Crystal, Space group, System, Method, Ionisation energy [eV]
Ga₂Mg₂S₂Se₃, P3̄m1, "two-dimensional crystal, 1 ML", r2SCAN+rVV10, 5.1